DFT results

## [GeCl(OH)3]⁰(aq), singlet tetrahedral complex
B3LYP-D4/C-PCM with 12 explicit outer waters results
mean length of the Ge–Cl bonds: 2.161 Å
average Ge–O distance to the hydroxo ligands: 1.769 Å
hydrogen-bond number N_HB (donor: solute, acceptor: outer waters): 3
number of H-bonds accepted by the solute from the outer waters: 3